Ta2Nb7 in C2/m, -2% biaxial strain in the (100) plane
functional: DFT (r2SCAN)
calculated band gap: 0.00 eV

Hf7ZrAl4 in Cm
functional: AM05
density of states within about 0.4 eV of the Fermi energy: 0.715 states/eV per atom